Computed values

Formula & Symmetry & Functional & Result \\
\hline
Tl2SrNpS4 & P2/m & r2SCAN+rVV10 & conduction-band density-of-states effective mass 3.3 m_e; N$_C$ (300 K) 1.5e+20 cm^-3; energy distance to the next-lowest conduction band with the same spin orientation 0.00 eV; effective mass (holes) 0.58 m_e; DOS effective mass m*$_{DOS}$ (holes) 0.61 m_e; VB effective density of states at 300 K 1.2e+19 cm^-3 \\
YSbS$_3$ & P2$_1$/m & r2SCAN+rVV10 & conduction-band density-of-states effective mass 1.7 m_e; N$_C$ (300 K) 5.5e+19 cm^-3; energy separation between the two lowest conduction bands 0.58 eV; effective mass (holes) 0.74 m_e; DOS effective mass m*$_{DOS}$ (holes) 0.85 m_e; VB effective density of states at 300 K 2e+19 cm^-3 \\
K$_2$Na$_3$TlCl$_6$ & C2/m & r2SCAN+rVV10 & conduction-band density-of-states effective mass 2.1 m_e; N$_C$ (300 K) 7.6e+19 cm^-3; energy separation between the two lowest conduction bands 1.04 eV; effective mass (holes) 1.7 m_e; DOS effective mass m*$_{DOS}$ (holes) 2.8 m_e; VB effective density of states at 300 K 1.2e+20 cm^-3 \\
C$_{10}$H$_{13}$CuN$_3$O$_6$ & P$\bar{1}$ & r2SCAN+rVV10 & conduction-band density-of-states effective mass 18 m_e; N$_C$ (300 K) 1.9e+21 cm^-3; energy distance to the next-lowest conduction band with the same spin orientation 0.78 eV; DOS effective mass m*$_{DOS}$ (holes) 12 m_e; VB effective density of states at 300 K 1e+21 cm^-3; valence-band separation E$_{v1}$ − E$_{v2}$ within the VBM spin channel 0.09 eV \\
RbRh(SO$_4$)$_2$ & C2/m & DFT-r2SCAN & conduction-band density-of-states effective mass 7.5 m_e; N$_C$ (300 K) 5.1e+20 cm^-3; energy separation between the two lowest conduction bands 0.41 eV; effective mass (holes) 3.5 m_e; DOS effective mass m*$_{DOS}$ (holes) 10 m_e; VB effective density of states at 300 K 8.2e+20 cm^-3 \\
SrAgIrF$_6$ & P$\bar{3}$1c & DFT-r2SCAN & conduction-band density-of-states effective mass 0.60 m_e; N$_C$ (300 K) 1.2e+19 cm^-3; energy separation between the two lowest conduction bands 0.64 eV; effective mass (holes) 11 m_e; DOS effective mass m*$_{DOS}$ (holes) 18 m_e; VB effective density of states at 300 K 1.9e+21 cm^-3 \\
ilmenite magnesium metatitanate & - & DFT-r2SCAN & conduction-band density-of-states effective mass 18 m_e; N$_C$ (300 K) 2e+21 cm^-3; energy separation between the two lowest conduction bands 0.03 eV; effective mass (holes) 4.0 m_e; DOS effective mass m*$_{DOS}$ (holes) 15 m_e; VB effective density of states at 300 K 1.5e+21 cm^-3 \\
DyHo$_2$YN$_4$ & P2/m & DFT-r2SCAN & conduction-band density-of-states effective mass 0.58 m_e; N$_C$ (300 K) 1.1e+19 cm^-3; energy separation between the two lowest conduction bands 0.00 eV; effective mass (holes) 0.50 m_e; DOS effective mass m*$_{DOS}$ (holes) 1.2 m_e; VB effective density of states at 300 K 3.2e+19 cm^-3 \\
MgVO(AsO$_4$) & P2$_1$2$_1$2$_1$ & DFT-r2SCAN & conduction-band density-of-states effective mass 24 m_e; N$_C$ (300 K) 2.9e+21 cm^-3; energy distance to the next-lowest conduction band with the same spin orientation 0.00 eV; effective mass (holes) 28 m_e; DOS effective mass m*$_{DOS}$ (holes) 13 m_e; VB effective density of states at 300 K 1.1e+21 cm^-3 \\
aluminium oxyfluoride & P2$_1$/c & DFT-r2SCAN & conduction-band density-of-states effective mass 0.47 m_e; N$_C$ (300 K) 8e+18 cm^-3; energy separation between the two lowest conduction bands 3.84 eV; effective mass (holes) 5.4 m_e; DOS effective mass m*$_{DOS}$ (holes) 13 m_e; VB effective density of states at 300 K 1.2e+21 cm^-3 \\
Co7O2(AsO6)(AsO4) & Imma & r2SCAN+U & conduction-band density-of-states effective mass 0.41 m_e; N$_C$ (300 K) 6.5e+18 cm^-3; energy distance to the next-lowest conduction band with the same spin orientation 0.82 eV; effective mass (holes) 16 m_e; DOS effective mass m*$_{DOS}$ (holes) 9.2 m_e; VB effective density of states at 300 K 7e+20 cm^-3 \\
Ca$_2$MnSb$_2$ & Cmc2$_1$ & r2SCAN+rVV10 & conduction-band density-of-states effective mass 0.53 m_e; N$_C$ (300 K) 9.7e+18 cm^-3; energy distance to the next-lowest conduction band with the same spin orientation 0.41 eV; effective mass (holes) 0.87 m_e; DOS effective mass m*$_{DOS}$ (holes) 1.4 m_e; VB effective density of states at 300 K 4.1e+19 cm^-3 \\
Sr$_6$Co$_3$FeO$_{12}$ & C2 & r2SCAN+U & conduction-band density-of-states effective mass 7.5 m_e; N$_C$ (300 K) 5.2e+20 cm^-3; energy distance to the next-lowest conduction band with the same spin orientation 0.41 eV; energy offset to the CBM of the other spin channel 0.15 eV; effective mass (holes) 5.0 m_e; DOS effective mass m*$_{DOS}$ (holes) 4.5 m_e \\
K$_3$BaI$_4$ & P6$_3$/mmc & r2SCAN+rVV10 & conduction-band density-of-states effective mass 0.33 m_e; N$_C$ (300 K) 4.8e+18 cm^-3; energy distance to the next-lowest conduction band with the same spin orientation 0.00 eV; energy offset to the CBM of the other spin channel 0.25 eV; effective mass (holes) 0.78 m_e; DOS effective mass m*$_{DOS}$ (holes) 1.2 m_e \\
AlPS4 & P-42c & r2SCAN+rVV10 & conduction-band density-of-states effective mass 1.3 m_e; N$_C$ (300 K) 3.9e+19 cm^-3; energy separation between the two lowest conduction bands 0.44 eV; effective mass (holes) 1.6 m_e; DOS effective mass m*$_{DOS}$ (holes) 1.5 m_e; VB effective density of states at 300 K 4.6e+19 cm^-3 \\
C$_{12}$H$_6$F$_4$ & P$\bar{1}$ & r2SCAN+rVV10 & conduction-band density-of-states effective mass 3.6 m_e; N$_C$ (300 K) 1.7e+20 cm^-3; energy separation between the two lowest conduction bands 1.65 eV; effective mass (holes) 5.9 m_e; DOS effective mass m*$_{DOS}$ (holes) 8.8 m_e; VB effective density of states at 300 K 6.6e+20 cm^-3 \\